Formula, Symmetry, System, Theory, Remark, Result, lab value
Sm3Au3Bi4(310) slab, No. 220, -, r²SCAN, may be polar, surface formation energy 0.84 J/m², -
CaSc2O4, No. 227, -, r2SCAN+U, -, mass per unit volume 3.46 g/cm3; energy relative to competing phases 25 meV atom⁻¹, CaSc2O4 (Pnma): density = 3.89 g/cm³
BaZnAsH, No. 129, -, r2SCAN+rVV10, -, mass per unit volume 5.53 g/cm3; energy relative to competing phases 84 meV atom⁻¹; cohesive energy 3.13 eV atom⁻¹, -
CdBe2Te3, Cmc21, -, HSE06, -, heat of formation -0.50 eV atom⁻¹, -
TiNbSbO6, No. 9, -, DD-r2SCANH with spin-orbit coupling, -, offset of the lowest direct gap above the band gap computed with DD-r²SCANH 0.02 eV, -
Sc2N, R-3m, -, "r2SCAN, with independent particles", -, k_film(365 nm) 1.26; film n at 365 nm 1.99, -
La3Si6N11, No. 100, -, HSE06, -, heat of formation -1.42 eV atom⁻¹, -
Gd3Sb5O12, No. 217, -, "r2SCAN with the gap of HSE06, with independent particles", -, k_film(193 nm) 0.95; film n at 193 nm 2.32, -
Zr10Ga3Bi3, No. 189, -, r²SCAN, -, mass per unit volume 8.24 g/cm3; energy relative to competing phases 46 meV atom⁻¹; cohesive energy 5.04 eV atom⁻¹; density of states at the Fermi energy 0.52 per eV per atom, -
Ag2HgSiSe3S, No. 31, -, an optimally tuned hybrid (PBE-based), -, tuned amount of Fock exchange in the short range 29.5 %; ⟨r²⟩ − ⟨r⟩² of the Wannier function used for tuning 2.71 Å², -
Ra4OF6(201) slab, No. 137, -, r²SCAN, -, surface formation energy 0.33 J/m², -
InAsO3, No. 62, -, DD-r2SCANH with spin-orbit coupling, -, calculated energy gap 4.11 eV, -
Y2SiTe(001) slab, No. 141, -, r2SCAN+rVV10, -, electron work function 3.98 eV, -
FeBe3, No. 221, -, r²SCAN, -, shear modulus μ 114 GPa; E 275 GPa, -
Fe5Al2Si, No. 139, -, r²SCAN, -, mass per unit volume 6.33 g/cm3; energy relative to competing phases 85 meV atom⁻¹; cohesive energy 4.56 eV atom⁻¹; density of states at the Fermi energy 0.50 per eV per atom, -
AgIn2Se4, No. 82, -, r2SCAN+rVV10, -, net magnetization 0.00 μ_B/atom, -
In4Bi3As, No. 221, -, r2SCAN+rVV10, -, bulk modulus B 54 GPa, -
MgMnTe2, No. 115, -, r2SCANh, -, calculated energy gap 3.29 eV, -
calcite-type ScBO3, -, -, r2SCAN0, -, calculated energy gap 7.52 eV, -
MnCo3Si4, No. 146, -, r²SCAN, -, heat of formation -0.41 eV atom⁻¹, -
RuSbO4, No. 109, "gap: own, wavelength: 248, period: 100, width: 30, height: 150", "Meep, on r2SCAN", -, wire-grid extinction ratio (ER) at λ = 248 nm 14.4 dB; wire-grid polarizer transmittance at 248 nm 60 %, -
6H-perovskite Ba3MgSb2O9, -, -, r2SCANh, -, optical dielectric constant 3.56; lowest Γ-point optical vibrational wavenumber 57 1/cm; highest phonon frequency at Γ with the non-analytical term correction 783 1/cm, -
Ge2Te3, C2/m, -, rev-vdW-DF2, -, net magnetization 0.00 μ_B/atom, -
ScGaN2, Pmc21, -, "PBEsol, with HSE06's band energies", -, "absolute value of the Seebeck coefficient S at n = 10¹⁸ cm⁻³ (n-type, same model) 320 uV/K; DOS effective mass m*d of electrons with HSE06 band energies 0.33 m0", -